Compound	Space group	Method	Result
C₁₅H₉NO₄S	P1̄	r²SCAN+rVV10	DOS effective mass md* of the conduction band 3.2 mₑ; effective density of states in the conduction band at room temperature 1.4e+20 per cm³; energy offset of the second conduction band from the first 0.05 eV; mh* 11 mₑ; effective hole mass for density of states calculations 7.2 mₑ; valence-band effective DOS at room temperature 4.9e+20 per cm³
SrAs₂S₄	P1	r²SCAN+rVV10	DOS effective mass md* of the conduction band 1.1 mₑ; effective density of states in the conduction band at room temperature 2.7e+19 per cm³; energy offset of the second conduction band from the first 0.54 eV; mh* 1.9 mₑ; effective hole mass for density of states calculations 4.2 mₑ; valence-band effective DOS at room temperature 2.2e+20 per cm³
LaYNpO6	P-31c	DFT (r2SCAN)	DOS effective mass md* of the conduction band 21 mₑ; effective density of states in the conduction band at room temperature 2.5e+21 per cm³; separation between the lowest conduction band and the next one of the same spin 0.00 eV; spin splitting between the conduction band edges 0.08 eV; effective hole mass for density of states calculations 29 mₑ; valence-band effective DOS at room temperature 3.9e+21 per cm³
C₂₀H₂₂Br₂N₂O₂	P1̄	r²SCAN+rVV10	DOS effective mass md* of the conduction band 4.0 mₑ; effective density of states in the conduction band at room temperature 2e+20 per cm³; energy offset of the second conduction band from the first 0.45 eV; mh* 10 mₑ; effective hole mass for density of states calculations 10 mₑ; valence-band effective DOS at room temperature 8.3e+20 per cm³
AuInF₆	P4₁2₁2	DFT (r2SCAN)	DOS effective mass md* of the conduction band 24 mₑ; effective density of states in the conduction band at room temperature 2.9e+21 per cm³; energy offset of the second conduction band from the first 0.00 eV; mh* 12 mₑ; effective hole mass for density of states calculations 13 mₑ; valence-band effective DOS at room temperature 1.1e+21 per cm³
Sr₂CaSnTe₄	P2/m	r²SCAN+rVV10	DOS effective mass md* of the conduction band 0.68 mₑ; effective density of states in the conduction band at room temperature 1.4e+19 per cm³; energy offset of the second conduction band from the first 0.00 eV; mh* 1.2 mₑ; effective hole mass for density of states calculations 1.5 mₑ; valence-band effective DOS at room temperature 4.4e+19 per cm³
C₁₄H₈O₂N₂Br₂	P1̄	r²SCAN+rVV10	DOS effective mass md* of the conduction band 4.3 mₑ; effective density of states in the conduction band at room temperature 2.2e+20 per cm³; energy offset of the second conduction band from the first 1.72 eV; mh* 1.3 mₑ; effective hole mass for density of states calculations 1.5 mₑ; valence-band effective DOS at room temperature 4.6e+19 per cm³
BaFeF₄	Cmc2₁	r²SCAN+U	DOS effective mass md* of the conduction band 0.87 mₑ; effective density of states in the conduction band at room temperature 2.1e+19 per cm³; separation between the lowest conduction band and the next one of the same spin 0.15 eV; effective hole mass for density of states calculations 40 mₑ; valence-band effective DOS at room temperature 6.2e+21 per cm³; energy separation to the next valence band of the same spin 0.00 eV
C₆H₁₆CoN₁₀O₈	P1̄	r²SCAN+rVV10	DOS effective mass md* of the conduction band 20 mₑ; effective density of states in the conduction band at room temperature 2.3e+21 per cm³; separation between the lowest conduction band and the next one of the same spin 0.94 eV; spin splitting between the conduction band edges 0.96 eV; effective hole mass for density of states calculations 18 mₑ; valence-band effective DOS at room temperature 1.9e+21 per cm³
C₄H₄FN₃O	P2₁/c	r²SCAN+rVV10	DOS effective mass md* of the conduction band 3.8 mₑ; effective density of states in the conduction band at room temperature 1.9e+20 per cm³; energy offset of the second conduction band from the first 0.00 eV; mh* 3.2 mₑ; effective hole mass for density of states calculations 3.5 mₑ; valence-band effective DOS at room temperature 1.6e+20 per cm³
Ba₂P₃	P2₁/c	r²SCAN+rVV10	DOS effective mass md* of the conduction band 3.6 mₑ; effective density of states in the conduction band at room temperature 1.7e+20 per cm³; energy offset of the second conduction band from the first 0.00 eV; mh* 1.5 mₑ; effective hole mass for density of states calculations 1.4 mₑ; valence-band effective DOS at room temperature 4.3e+19 per cm³
CsK2FeCl5	I4/mcm	r²SCAN+U+rVV10	DOS effective mass md* of the conduction band 22 mₑ; effective density of states in the conduction band at room temperature 2.6e+21 per cm³; separation between the lowest conduction band and the next one of the same spin 0.42 eV; effective hole mass for density of states calculations 18 mₑ; valence-band effective DOS at room temperature 1.9e+21 per cm³; energy separation to the next valence band of the same spin 0.58 eV
RbTl2MnBr6	P1	r²SCAN+U+rVV10	DOS effective mass md* of the conduction band 2.2 mₑ; effective density of states in the conduction band at room temperature 8.3e+19 per cm³; separation between the lowest conduction band and the next one of the same spin 0.08 eV; spin splitting between the conduction band edges 2.79 eV; mh* 2.6 mₑ; effective hole mass for density of states calculations 1.7 mₑ
K2MgSiSe4	I-42m	r²SCAN+rVV10	DOS effective mass md* of the conduction band 0.53 mₑ; effective density of states in the conduction band at room temperature 9.8e+18 per cm³; energy offset of the second conduction band from the first 1.24 eV; mh* 1.3 mₑ; effective hole mass for density of states calculations 1.3 mₑ; valence-band effective DOS at room temperature 3.9e+19 per cm³
CaGa₂P₂	P6₃/mmc	DFT (r2SCAN)	DOS effective mass md* of the conduction band 1.5 mₑ; effective density of states in the conduction band at room temperature 4.5e+19 per cm³; energy offset of the second conduction band from the first 0.00 eV; mh* 0.20 mₑ; effective hole mass for density of states calculations 0.23 mₑ; valence-band effective DOS at room temperature 2.8e+18 per cm³
Sn₄OS₃	Pmn2₁	r²SCAN+rVV10	DOS effective mass md* of the conduction band 1.0 mₑ; effective density of states in the conduction band at room temperature 2.5e+19 per cm³; energy offset of the second conduction band from the first 0.13 eV; mh* 0.51 mₑ; effective hole mass for density of states calculations 0.98 mₑ; valence-band effective DOS at room temperature 2.4e+19 per cm³